Computed values

5-layer stack of WS2 in AbA CaC AbA BcB CbC stacking, stacking order: bottom → top, anions: uppercase by DFT (LDA) (remark: not checked against measurements) -> E_VBM − E_vac (top side) -5.336 eV, CBM energy referenced to the top-surface vacuum level -4.402 eV
3L-WSe₂ with AbA/BaB/AbA stacking order, stacking order: bottom → top, anions: uppercase by optB86b-vdW (remark: not checked against measurements) -> E_VBM − E_vac (top side) -5.105 eV, CBM energy referenced to the top-surface vacuum level -3.940 eV
single-layer WSe₂ capped with one H-WSTe layer (S-W-Te, Te outermost) in AbA-BaB stacking order, bottom-up stacking notation, uppercase anions, strained into a commensurate 1×1 cell by r2SCAN+rVV10 (remark: not checked against measurements) -> E_VBM(Γ) − E_vac (top side) -3.794 eV, proportion of the valence-band-edge state localised in layer 1 from the bottom 62 %, proportion of the valence-band-edge state localised in layer 2 from the bottom 38 %, E_CBM at wave vector 0.56 × ΓK w.r.t. the vacuum above the top surface -3.052 eV, projected weight of the lowest-energy conduction band state on layer 1 from the bottom 3 %, projected weight of the lowest-energy conduction band state on layer 2 from the bottom 97 %
antiparallel-stacked heterobilayer of CdBr₂ atop InSe with the stacking sequence AbbA BaC, bottom-up stacking notation, uppercase anions, strained into a commensurate 1×1 cell by r2SCAN+rVV10 (remark: not checked against measurements) -> VBM relative to the vacuum level above (at 0.26 of the way from Γ to K) -6.183 eV, proportion of the valence-band-edge state localised in layer 1 from the bottom 95 %, proportion of the valence-band-edge state localised in layer 2 from the bottom 5 %, conduction band edge at Γ with respect to the vacuum level above the slab -4.181 eV, projected weight of the lowest-energy conduction band state on layer 1 from the bottom 81 %, projected weight of the lowest-energy conduction band state on layer 2 from the bottom 19 %